Task: estimate the r²SCAN+rVV10 result for stannite-type Cu2ZnGeTe4.
Answer: Cu c-axis RMS displacement at 298 K 0.129 Å, u_rms of Cu perpendicular to c at 298 K 0.124 Å, Zn c-axis RMS displacement at 298 K 0.123 Å, u_rms of Zn perpendicular to c at 298 K 0.121 Å, Ge c-axis RMS displacement at 298 K 0.099 Å and u_rms of Ge perpendicular to c at 298 K 0.101 Å

Task: estimate the r²SCAN+U result for MnTiO4 (P2_1/c, no. 14).
Answer: O rms displacement from equilibrium along a, ⟨u_a²⟩^(1/2), at 298 K 0.067 Å, rms displacement of O along the b axis at 298 K 0.070 Å and O c-axis RMS displacement at 298 K 0.068 Å

Q: What does r2SCAN meta-GGA give for Na2CoS2 (Ibam, no. 72)?
A: The Na rms displacement from equilibrium along a, ⟨u_a²⟩^(1/2), at 298 K is 0.151 Å, the rms displacement of Na along the b axis at 298 K is 0.142 Å, the Na c-axis RMS displacement at 298 K is 0.164 Å, the Co rms displacement from equilibrium along a, ⟨u_a²⟩^(1/2), at 298 K is 0.111 Å, the rms displacement of Co along the b axis at 298 K is 0.121 Å and the Co c-axis RMS displacement at 298 K is 0.104 Å.

Task: estimate the r²SCAN+rVV10 result for GeSb4Te6S (P-3m1, no. 164).
Answer: S c-axis RMS displacement at 298 K 0.128 Å and u_rms of S perpendicular to c at 298 K 0.147 Å

Q: What does r2SCAN meta-GGA give for Mn2CoSn (Imm2, no. 44)?
A: The Sn rms displacement from equilibrium along a, ⟨u_a²⟩^(1/2), at 298 K is 0.075 Å, the rms displacement of Sn along the b axis at 298 K is 0.075 Å and the Sn c-axis RMS displacement at 298 K is 0.088 Å.

Q: What does r²SCAN+U give for Mn2HfWO8 (Cmmm)?
A: The Mn rms displacement from equilibrium along a, ⟨u_a²⟩^(1/2), at 298 K is 0.058 Å, the rms displacement of Mn along the b axis at 298 K is 0.082 Å, the Mn c-axis RMS displacement at 298 K is 0.057 Å, the Hf rms displacement from equilibrium along a, ⟨u_a²⟩^(1/2), at 298 K is 0.058 Å, the rms displacement of Hf along the b axis at 298 K is 0.106 Å and the Hf c-axis RMS displacement at 298 K is 0.053 Å.

Q: What does r²SCAN+U give for disodium manganese diphosphate (P-1, no. 2)?
A: The Na rms displacement from equilibrium along a, ⟨u_a²⟩^(1/2), at 298 K is 0.143 Å, the rms displacement of Na along the b axis at 298 K is 0.196 Å, the Na c-axis RMS displacement at 298 K is 0.156 Å, the Mn rms displacement from equilibrium along a, ⟨u_a²⟩^(1/2), at 298 K is 0.091 Å, the rms displacement of Mn along the b axis at 298 K is 0.082 Å and the Mn c-axis RMS displacement at 298 K is 0.088 Å.

Q: What does r2SCAN meta-GGA give for NaHg2O2I (P6_222, no. 180)?
A: The I c-axis RMS displacement at 298 K is 0.158 Å and the u_rms of I perpendicular to c at 298 K is 0.138 Å.

Task: estimate the r²SCAN+U result for MgFeF4 (Cmmm, no. 65).
Answer: Mg rms displacement from equilibrium along a, ⟨u_a²⟩^(1/2), at 298 K 0.096 Å, rms displacement of Mg along the b axis at 298 K 0.078 Å, Mg c-axis RMS displacement at 298 K 0.079 Å, Fe rms displacement from equilibrium along a, ⟨u_a²⟩^(1/2), at 298 K 0.085 Å, rms displacement of Fe along the b axis at 298 K 0.083 Å and Fe c-axis RMS displacement at 298 K 0.075 Å

Task: estimate the r2SCAN meta-GGA result for CuPt-ordered GaAlAs2 (R3m).
Answer: Ga c-axis RMS displacement at 298 K 0.092 Å, u_rms of Ga perpendicular to c at 298 K 0.091 Å, Al c-axis RMS displacement at 298 K 0.090 Å, u_rms of Al perpendicular to c at 298 K 0.090 Å, As c-axis RMS displacement at 298 K 0.084 Å and u_rms of As perpendicular to c at 298 K 0.084 Å

Q: What does r²SCAN+U give for PtCr2O6 (Pnnm, no. 58)?
A: The Pt rms displacement from equilibrium along a, ⟨u_a²⟩^(1/2), at 298 K is 0.057 Å, the rms displacement of Pt along the b axis at 298 K is 0.044 Å, the Pt c-axis RMS displacement at 298 K is 0.049 Å, the Cr rms displacement from equilibrium along a, ⟨u_a²⟩^(1/2), at 298 K is 0.061 Å, the rms displacement of Cr along the b axis at 298 K is 0.054 Å and the Cr c-axis RMS displacement at 298 K is 0.055 Å.

Q: What does r2SCAN meta-GGA give for HfAu3 (Pmmn, no. 59)?
A: The Hf rms displacement from equilibrium along a, ⟨u_a²⟩^(1/2), at 298 K is 0.073 Å, the rms displacement of Hf along the b axis at 298 K is 0.080 Å, the Hf c-axis RMS displacement at 298 K is 0.076 Å, the Au rms displacement from equilibrium along a, ⟨u_a²⟩^(1/2), at 298 K is 0.080 Å, the rms displacement of Au along the b axis at 298 K is 0.091 Å and the Au c-axis RMS displacement at 298 K is 0.077 Å.

Q: What does r²SCAN+rVV10 give for CuSn2As3 (Cc)?
A: The Cu rms displacement from equilibrium along a, ⟨u_a²⟩^(1/2), at 298 K is 0.120 Å, the rms displacement of Cu along the b axis at 298 K is 0.118 Å, the Cu c-axis RMS displacement at 298 K is 0.115 Å, the Sn rms displacement from equilibrium along a, ⟨u_a²⟩^(1/2), at 298 K is 0.104 Å, the rms displacement of Sn along the b axis at 298 K is 0.103 Å and the Sn c-axis RMS displacement at 298 K is 0.105 Å.

Q: What does r²SCAN+U give for kröhnkite-type Na2Mn(SO4)2·2H2O?
A: The H rms displacement from equilibrium along a, ⟨u_a²⟩^(1/2), at 298 K is 0.176 Å, the rms displacement of H along the b axis at 298 K is 0.157 Å, the H c-axis RMS displacement at 298 K is 0.180 Å, the S rms displacement from equilibrium along a, ⟨u_a²⟩^(1/2), at 298 K is 0.099 Å, the rms displacement of S along the b axis at 298 K is 0.102 Å and the S c-axis RMS displacement at 298 K is 0.090 Å.

Task: estimate the r2SCAN meta-GGA result for YCoAl2 (Cmcm, no. 63).
Answer: Al rms displacement from equilibrium along a, ⟨u_a²⟩^(1/2), at 298 K 0.077 Å, rms displacement of Al along the b axis at 298 K 0.093 Å and Al c-axis RMS displacement at 298 K 0.074 Å

Task: estimate the r2SCAN meta-GGA result for CuAl5Se8 (C2, no. 5).
Answer: Cu rms displacement from equilibrium along a, ⟨u_a²⟩^(1/2), at 298 K 0.134 Å, rms displacement of Cu along the b axis at 298 K 0.132 Å, Cu c-axis RMS displacement at 298 K 0.132 Å, Al rms displacement from equilibrium along a, ⟨u_a²⟩^(1/2), at 298 K 0.101 Å, rms displacement of Al along the b axis at 298 K 0.099 Å and Al c-axis RMS displacement at 298 K 0.100 Å

Q: What does r²SCAN+U give for Sr4MnTiO8 (Cmmm, no. 65)?
A: The Ti rms displacement from equilibrium along a, ⟨u_a²⟩^(1/2), at 298 K is 0.056 Å, the rms displacement of Ti along the b axis at 298 K is 0.066 Å, the Ti c-axis RMS displacement at 298 K is 0.057 Å, the O rms displacement from equilibrium along a, ⟨u_a²⟩^(1/2), at 298 K is 0.081 Å, the rms displacement of O along the b axis at 298 K is 0.078 Å and the O c-axis RMS displacement at 298 K is 0.081 Å.

Task: estimate the r2SCAN meta-GGA result for Y2BiIrO8 (Cmmm, no. 65).
Answer: Y rms displacement from equilibrium along a, ⟨u_a²⟩^(1/2), at 298 K 0.082 Å, rms displacement of Y along the b axis at 298 K 0.074 Å, Y c-axis RMS displacement at 298 K 0.058 Å, Bi rms displacement from equilibrium along a, ⟨u_a²⟩^(1/2), at 298 K 0.061 Å, rms displacement of Bi along the b axis at 298 K 0.078 Å and Bi c-axis RMS displacement at 298 K 0.056 Å

Q: What does r2SCAN meta-GGA give for CaGeIrO6 (P-31c, no. 163)?
A: The O c-axis RMS displacement at 298 K is 0.086 Å and the u_rms of O perpendicular to c at 298 K is 0.078 Å.

Q: What does r²SCAN+rVV10 give for MnHfSe4 (P2/m, no. 10)?
A: The Mn rms displacement from equilibrium along a, ⟨u_a²⟩^(1/2), at 298 K is 0.087 Å, the rms displacement of Mn along the b axis at 298 K is 0.086 Å, the Mn c-axis RMS displacement at 298 K is 0.103 Å, the Hf rms displacement from equilibrium along a, ⟨u_a²⟩^(1/2), at 298 K is 0.107 Å, the rms displacement of Hf along the b axis at 298 K is 0.088 Å and the Hf c-axis RMS displacement at 298 K is 0.120 Å.

Q: What does r2SCAN meta-GGA give for CsCr5Se8 (C2/m, no. 12)?
A: The Se rms displacement from equilibrium along a, ⟨u_a²⟩^(1/2), at 298 K is 0.086 Å, the rms displacement of Se along the b axis at 298 K is 0.082 Å and the Se c-axis RMS displacement at 298 K is 0.089 Å.

Q: What does r²SCAN+U give for MgMnV(PO4)2F2 (P-1, no. 2)?
A: The Mg rms displacement from equilibrium along a, ⟨u_a²⟩^(1/2), at 298 K is 0.083 Å, the rms displacement of Mg along the b axis at 298 K is 0.064 Å, the Mg c-axis RMS displacement at 298 K is 0.094 Å, the Mn rms displacement from equilibrium along a, ⟨u_a²⟩^(1/2), at 298 K is 0.092 Å, the rms displacement of Mn along the b axis at 298 K is 0.061 Å and the Mn c-axis RMS displacement at 298 K is 0.104 Å.

Q: What does r2SCAN meta-GGA give for NdEr3S6 (P2_1/m, no. 11)?
A: The S rms displacement from equilibrium along a, ⟨u_a²⟩^(1/2), at 298 K is 0.085 Å, the rms displacement of S along the b axis at 298 K is 0.085 Å and the S c-axis RMS displacement at 298 K is 0.084 Å.

Task: estimate the r2SCAN meta-GGA result for CaTiTeO6 (P-31c, no. 163).
Answer: O c-axis RMS displacement at 298 K 0.088 Å and u_rms of O perpendicular to c at 298 K 0.083 Å